First-principles data

## monoclinic zirconia in P21/c, Y-Ge pair (YZr–GeZr), charge -1, atom: O with 1 Ge at 1.85 Å, 1 Zr at 2.15 Å and 1 Y at 2.29 Å, 1.8 Å from the defect
r2SCAN results
net Bader charge on O in the ground state: -1.33 e
O Bader charge variation ΔQ with respect to the perfect lattice: -0.03 e

## (111) facet of Y2O3 in the bixbyite structure, hydroxylated to 3.1 bridging OH per nm², surface O atom (bonded to 3 Y, and to Zn of the adsorbate; 0.2 Å below the adsorbate-free surface's top heavy atom) beside the adsorbed product of the step O-H* + ZnEt2 → O-ZnEt* + C2H6, coverage 0.52 per nm²
r2SCAN on r2SCAN+rVV10 geometries results
remark: the product may have lower forms
net Bader charge of the oxygen atom in the ground state: -1.39 e
O Bader charge (core-hole state, incl. hole charge): -0.84 e

## (2×1)-reconstructed Ge(100) surface with each dimer atom capped by one Cl, O atom (in O4Ru; bonded to Ru, and to 2 Ge of the surface) of reacted RuO4 (inserted into a surface bond), coverage 0.78 per nm²
r2SCAN on r2SCAN+rVV10 geometries results
remark: other products may be lower
net Bader charge of the oxygen atom in the ground state: -1.18 e
O Bader charge (core-hole state, incl. hole charge): -0.77 e
core-hole-induced increase in the adsorbate's Bader electron count (overestimates CT): 0.55

## pristine GaN (10-10) facet, O atom (bonded to C, and to Ga of the surface) of intact adsorbed CoCp(CO)2, coverage 1.01 per nm²
r2SCAN on r2SCAN+rVV10 geometries results
net Bader charge of the oxygen atom in the ground state: -1.22 e
O Bader charge (core-hole state, incl. hole charge): -0.74 e
core-hole-induced increase in the adsorbate's Bader electron count (overestimates CT): 0.37

## hydroxylated (0001) surface of hexagonal La2O3 with 10.0 OH groups per nm², surface O atom (bonded to 3 La, and to Al of the adsorbate; 0.7 Å below the adsorbate-free surface's top heavy atom) beside the adsorbed product of the step O-H* + AlMe2Cl → O-AlMeCl* + CH4, coverage 0.83 per nm²
r2SCAN on r2SCAN+rVV10 geometries results
remark: one of several forms of this termination; the surface is metastable, as it has a lower form; the product may have lower forms; a little less sure, as it converged slowly
O Bader charge (core-hole state, incl. hole charge): -0.90 e

## hafnon (hafnium silicate), Bi-on-Hf substitution (BiHf), charge +1, atom: O with 1 Si at 1.65 Å, 1 Bi at 2.14 Å and 1 Hf at 2.26 Å, 2.1 Å from the defect
r2SCAN results
net Bader charge on O in the ground state: -1.38 e
O Bader charge variation ΔQ with respect to the perfect lattice: 0.10 e

## HfZrO4 in Pc, La on Zr's site next to interstitial H, polar orthorhombic phase, Hf and Zr in alternate (001) planes, charge -2
r2SCAN results
net atomic charge from Bader analysis for one O atom 2.0 Å from the center of the defect: -1.32 e
net atomic charge from Bader analysis for one O atom 2.1 Å from the center of the defect: -1.30 e
⟨q_Bader⟩ over 2 O atoms at 2.4 Å from the defect centre: -1.32 e
net atomic charge from Bader analysis for one Zr atom 2.6 Å from the center of the defect: 2.61 e
net atomic charge from Bader analysis for one Hf atom 2.6 Å from the center of the defect: 2.59 e
net atomic charge from Bader analysis for one O atom 2.9 Å from the center of the defect: -1.33 e

## GaP (gallium phosphide), O-O pair (OP–OP), charge +2, atom: O with 3 Ga at 1.98 to 2.03 Å, part of the defect
r2SCAN results
net Bader charge on O in the ground state: -1.17 e